First-principles data

formula; system; functional; remark; result
parallel bilayer of H-WTe2 in AbA AbA stacking; atomic planes listed from the bottom, A/B/C for anions and a/b/c for cations; optB86b-vdW; "not checked against measurements; sensitive to the choice of valence shells"; "energy difference ΔE with respect to the AbA BcB stacking order 87.77 meV per unit cell; spacing of the atomic planes bounding the van der Waals gap 4.176 Å"
a bilayer of H-WSeTe (Se-W-Te from the bottom) midway between AbA BcB and AbA CaC stacking; sites lettered from the bottom, anions in capitals; HSE06-D3(BJ) on r²SCAN+rVV10 geometries; "not checked against measurements; sensitive to the layer spacing, which this method didn't relax"; energy difference ΔE with respect to the AbA BcB stacking order 41.67 meV per unit cell